| formula | space group | case | expt. | functional | remark | result |
|---|---|---|---|---|---|---|
| Sc$_{2}$Ge$_{3}$O$_{9}$ | P6$_{3}$/mcm, hexagonal | - | - | DD-r2SCANH with spin-orbit coupling | - | DD-r²SCANH direct–fundamental gap difference E$_{g}$,dir − E$_{g}$ 0.14 eV |
| calcium magnesium cadmium oxide Ca$_{24}$Mg$_{7}$CdO$_{32}$ | Fmmm, orthorhombic | - | - | r2SCAN0 | - | net spin moment 0.00 μ_B/atom |
| potassium lithium aluminum phosphide K$_{2}$LiAlP$_{2}$ | Ibam, orthorhombic | - | - | r2SCAN+rVV10 | - | shear elastic modulus 21 GPa; tensile modulus 53 GPa |
| La3Ni3Si | C2/m | (20-1) surface | - | DFT (r2SCAN) | on (20−1), C next to La, H to La and Ni | DFT-r2SCAN reaction barrier for CH$_{4}$ dissociation from the adsorbed molecular precursor 0.68 eV; kinetic barrier to dissociative adsorption of CH$_{4}$ gas with the r2SCAN meta-GGA 0.537 eV; DFT-r2SCAN energy of side-by-side CH$_{4}$ dissociation products -0.73 eV; CH$_{4}$ dissociation TS energy (r2SCAN) 0.54 eV |
| Sc$_{6}$Co$_{5}$ intermetallic | Immm, orthorhombic | (001)-oriented surface | - | DFT (r2SCAN) | - | γ$_{surf}$ 1.52 J/m^2 |
| zinc-blende ZnS | - | - | formation enthalpy = -205 kJ/mol (zincblende, 298 K) | DFT (r2SCAN) | - | formation energy per atom -0.98 eV atom⁻¹ |
| Hf2GaC | P63/mmc | - | - | DFT (r2SCAN) | - | shear elastic modulus 110 GPa; tensile modulus 266 GPa |
| scandium titanium nitride Sc$_{2}$Ti$_{2}$N$_{3}$ | C2/m, monoclinic | - | - | DFT-PBEsol | - | D$_{calc}$ 4.65 g/cm3; energy relative to competing phases 88 meV/atom; DOS(E$_{F}$) 0.63 per eV per atom |
| VNi4Pt4 | I4/mmm | - | - | DFT (r2SCAN) | - | formation energy per atom -0.28 eV atom⁻¹ |
| Zn2SiO4 | Pbca | - | - | DD-r2SCANH with spin-orbit coupling | - | DD-r²SCANH direct–fundamental gap difference E$_{g}$,dir − E$_{g}$ 0.00 eV |
| Ni$_{2}$O(PO$_{4}$) | I4$_{1}$/amd, tetragonal | - | - | DFT (r2SCAN) | - | elongation of the equilibrium morphology 1; ECS flatness 1.31; area-weighted mean surface energy from the Wulff construction 1.20 J/m^2; formation energy of a 5-nanometer particle -1.610 eV atom⁻¹; contribution of {001} to the surface area of the equilibrium crystal shape (ECS) 16.3 % |
| scandium cobalt germanide Sc$_{2}$Co$_{3}$Ge$_{5}$ | Cmc2$_{1}$, orthorhombic | - | - | r2SCAN with the coupling to phonons | - | r2SCAN Sommerfeld coefficient 15.85 mJ/(mol K²) |
| calcium copper silicide CaCu$_{2}$Si | P6$_{3}$/mmc, hexagonal | - | - | DFT (r2SCAN) | - | net spin moment 0.00 μ_B/atom |
| magnesium mercury ruthenium sulfide Mg$_{8}$Hg$_{3}$RuS$_{12}$ | P1, triclinic | - | - | DFT (r2SCAN) | - | shear elastic modulus 18 GPa; tensile modulus 50 GPa |
| cobalt zirconium telluride CoZr$_{32}$Te$_{31}$ | Cm, monoclinic | - | - | DFT (r2SCAN) | the magnetic order is undecided | net spin moment 0.01 μ_B/atom |
| NiIrCl6 | P-31c | - | - | r2SCAN+rVV10 | - | net spin moment 0.12 μ_B/atom |
| BeSe | P63/mmc | - | BeSe (zincblende, F-43m): smallest direct gap = 5.5 eV (direct gap at zone centre) | hybrid DFT (HSE06) | - | theoretical minimum direct band gap 3.27 eV |
| MgCu$_{2}$Ga$_{3}$ intermetallic | Immm, orthorhombic | (001)-oriented surface | - | DFT (r2SCAN) | - | γ$_{surf}$ 0.91 J/m^2 |
| beta-GaSe | - | interstitial nickel atom (Ni$_{i}$) | - | the study of a defect in DD-RSH-CAM (with r2SCAN+rVV10's lattice and size correction) | - | donor ionisation energy E$_{C}$ − E$_{D}$ calculated with DD-RSH-CAM 0.15 eV; depth of the deepest CTL from the closest band edge (DD-RSH-CAM functional) 0.60 eV |
| SmTiO$_{3}$Cl | C2/m, monoclinic | ion: H, by: interstitial, directions: 1 | - | a search for hops corrected in HSE06 (with a learned potential, which alone relaxed some or all structures) | - | lowest barrier to long-range interstitial H migration with the HSE06 hybrid functional 0.611 eV |
| In3AlN4 | Cm | - | - | HSE06 with spin-orbit coupling where it matters, averaged at 300 K, over all directions | - | average hole effective mass (HSE06) 0.97 m_e |
| zirconium zinc telluride Zr$_{6}$ZnTe$_{2}$ | P$\bar{6}$2m, hexagonal | - | - | DFT (r2SCAN) | - | formation energy per atom -0.61 eV atom⁻¹ |
| LaCu$_{2}$Sn$_{2}$ intermetallic | P4/nmm, tetragonal | (112)-oriented surface | - | RPBE | - | ΔE_N (RPBE) -0.11 eV |
| Sr2Ag2Al | Immm | (100) surface | - | RPBE | - | ΔE_N (RPBE) -0.24 eV |